The Cᵢ–Cᵢ complex in 4H-SiC in P6₃mc (total magnetization (μB): 0 for q = +2, 1 for q = +1) was studied in DFT-r2SCAN (remark: such values missed their lab check), where its emission linewidth at 0 K for electron capture by the +2 charge state equals 0.51 eV.